First-principles data

Boltzmann equation in r2SCAN+U run on trilayer nickelate La438 (remark: without scattering by spins) finished: ratio of the lattice thermal conductivity in r2SCAN+U at 300 K in the best direction to that in the worst = 1.87, lattice thermal conductivity in r2SCAN+U at 300 K in the worst direction = 3.25 W/(m K), mean lattice thermal conductivity at 300 K by the Boltzmann equation in r2SCAN+U = 5.14 W/(m K)
Boltzmann equation in r2SCAN+U run on perovskite HoVO3 (remark: without scattering by spins) finished: ratio of the lattice thermal conductivity in r2SCAN+U at 300 K in the best direction to that in the worst = 1.16, lattice thermal conductivity in r2SCAN+U at 300 K in the worst direction = 6.19 W/(m K), mean lattice thermal conductivity at 300 K by the Boltzmann equation in r2SCAN+U = 6.58 W/(m K)
Boltzmann equation in r2SCAN+U run on holmium orthoferrite in Pnma, No. 62 (remark: without scattering by spins) finished: ratio of the lattice thermal conductivity in r2SCAN+U at 300 K in the best direction to that in the worst = 1.14, lattice thermal conductivity in r2SCAN+U at 300 K in the worst direction = 5.00 W/(m K), mean lattice thermal conductivity at 300 K by the Boltzmann equation in r2SCAN+U = 5.40 W/(m K)
Boltzmann equation in r2SCAN+U run on tetragonal perovskite PbVO3 (remark: without scattering by spins) finished: ratio of the lattice thermal conductivity in r2SCAN+U at 300 K in the best direction to that in the worst = 1.68, lattice thermal conductivity in r2SCAN+U at 300 K in the worst direction = 7.83 W/(m K), mean lattice thermal conductivity at 300 K by the Boltzmann equation in r2SCAN+U = 11.37 W/(m K)